First-principles data

formula & case & method & average distance from zinc to the coordinated amino nitrogen [Å] & average Zn–O(carboxyl) bond length [Å] & mean Zn–O(H2O) bond length [Å] & number of H-bonds donated by the solute to the outer waters & number of hydrogen bonds accepted from outer-sphere water molecules \\
\hline
water-solvated [Zn(C$_2$H$_4$NO$_2$)$_2$(H$_2$O)$_2$] complex & octahedral, singlet, ligand bound by 2 amine N and 2 carboxyl O; ligand, in any protonation state: glycinate & B3LYP-D4/C-PCM with 12 explicit outer waters & 2.115 & 2.162 & 2.196 & 5 & 7 \\